[rev-vdW-DF2] clean Al(111), ordered monolayer of the thiol C11H25NS (R-SH → RS* + ½ H2, R = 11-aminoundecyl), 4.84 molecules/nm², 1 per cell (remark: this kind of calculation missed its lab check; such changes were mostly too negative; a thicker slab binds a little more weakly): work function shift ΔΦ on coating = -1.31 eV
[rev-vdW-DF2] clean Pt(111), ordered monolayer of the carboxylic acid C8H8O2 (R-COOH → RCOO* + ½ H2, R = benzyl), 5 molecules/nm², 2 per cell (remark: this kind of calculation missed its lab check; such changes were mostly too negative): work function shift ΔΦ on coating = -1.96 eV